First-principles data

Task: estimate the MACE-MPA-0 (machine-learned potential) result for Y2HfTaZn12 (P-6m2).
Answer: lowest optical phonon frequency at Γ (imaginary shown as negative) 51.24 1/cm

Task: estimate the MACE-MPA-0 (machine-learned potential) result for CsTaCl3 (P63/mmc).
Answer: lowest optical phonon frequency at Γ (imaginary shown as negative) -39.60 1/cm

Q: What does MACE-MPA-0 (machine-learned potential) give for Ge4PdTi7 (No. 164)?
A: The lowest optical phonon frequency at Γ (imaginary shown as negative) is -43.13 1/cm.

Task: estimate the PET-OMAD-S (machine-learned potential) result for HfSbTi (No. 189).
Answer: lowest optical phonon frequency at Γ (imaginary shown as negative) 79.39 1/cm

Task: estimate the HSE06 result for Pt2Zn (No. 194).
Answer: lowest optical phonon frequency at Γ (imaginary shown as negative) -69.99 1/cm

Q: What does rVV10 give for C20H16Cl4Cu4N4 (No. 2)?
A: The lowest optical phonon frequency at Γ (imaginary shown as negative) is 32.18 1/cm.

Task: estimate the HISS result for RuV7 (No. 229).
Answer: lowest optical phonon frequency at Γ (imaginary shown as negative) 116.5 1/cm

Q: What does PBEsol give for AsCuGa2S2 (No. 119)?
A: The lowest optical phonon frequency at Γ (imaginary shown as negative) is 67.08 1/cm.

Task: estimate the PBEsol result for Ga2Gd9Zn (No. 65).
Answer: lowest optical phonon frequency at Γ (imaginary shown as negative) 55.03 1/cm

Q: What does r2SCAN+D3(BJ) give for C5H12N2S (No. 14) (pressurized to 0.5 GPa)?
A: The lowest optical phonon frequency at Γ (imaginary shown as negative) is 40.97 1/cm.

Q: What does LDA give for Co4Pt5Cd (P4/mmm)?
A: The lowest optical phonon frequency at Γ (imaginary shown as negative) is 41.23 1/cm.

Q: What does PET-MAD-S 1.6+D3(BJ) (machine-learned potential) give for Cd2GeP3SbSi (No. 1)?
A: The lowest optical phonon frequency at Γ (imaginary shown as negative) is 52.99 1/cm.

Q: What does PET-MAD-S 1.6 (machine-learned potential) give for MoTaW4 (No. 12)?
A: The lowest optical phonon frequency at Γ (imaginary shown as negative) is 120.3 1/cm.

Task: estimate the PET-OMat-S (machine-learned potential) result for Al7CoMoNb2 (No. 8).
Answer: lowest optical phonon frequency at Γ (imaginary shown as negative) 104.8 1/cm

Task: estimate the PBEsol result for HgZnS2 (P63mc).
Answer: lowest optical phonon frequency at Γ (imaginary shown as negative) 24.27 1/cm

Task: estimate the LDA result for AsF5Fr2O (No. 107).
Answer: lowest optical phonon frequency at Γ (imaginary shown as negative) 51.11 1/cm, direction-averaged optical dielectric constant 2.406, direction-averaged n(0) 1.551 and Δn (n_e − n_o) 0.000